formula & space group & case & experimental value & theory & remark & calculated smallest direct gap [eV] \\
\hline
Si2N2O & Cmc21 & (110) surface, 9.4 Å film & - & PBE0@PBE & - & 6.136 \\
Nb2S5 & C2, no. 5 & (1 0 0) face, 11.7 Å film & - & PBE & - & 0.751 \\
CuI & P3m1, no. 156 & freestanding sheet, 1 layer & bulk CuI (F-43m): band gap = 2.9 eV (298 K, direct) & PBEsol+D3(BJ) & - & 2.529 \\
SiSn & P-6m2 & (0001) surface, 21.1 Å film, hydrogen-capped & - & HSE06 & doubtful: differences from other cells or methods may come from unequal k-meshes, smearings or other settings & 0.705 \\